According to HSE06 (partly with r²SCAN force constants) + T-matrix and Boltzmann transport, B on the In site in hexagonal InN (q = +1 (1 unpaired electron), B off its site, free-carrier scattering excluded, directional average) (remark: the same calculation in r2SCAN missed its lab check on dopants that give free carriers; the defect's scattering is probably a little low; leaves out scattering by the defect's spin or reorientation; from a small supercell, whose images affect the defect strongly) has a defect density required to reduce the lattice thermal conductivity by 10% at 300 K of 3.3e+18 cm⁻³ and a defect density required to reduce the lattice thermal conductivity by 50% at 300 K of 4.9e+19 cm⁻³. At the r²SCAN + T-matrix and Boltzmann transport level, Fe on B's site in BN (F-43m) (charge -2, 3 unpaired electrons, no free-carrier scattering) (remark: this method missed its lab check on dopants that give free carriers; the defect's scattering is probably a little low; leaves out scattering by the defect's spin or reorientation) shows a defect density required to reduce the lattice thermal conductivity by 10% at 300 K of 3.4e+18 cm⁻³ and a defect density required to reduce the lattice thermal conductivity by 50% at 300 K of 5.6e+19 cm⁻³.